{"formula": "TaN(001)/a-HfO2/TaN(001) (+4.8 O/nm²)", "case": "Hf atom (bonded to 6 O at 2.01 to 2.20 Å; 3.8 Å into the amorphous HfO2 from the electrode's outer plane) in a stack", "xc": "r²SCAN", "remark": "one small model of the interface; the stack has a lower, rebuilt form", "ground-state atoms-in-molecules (AIM) charge on Hf [e]": 2.70}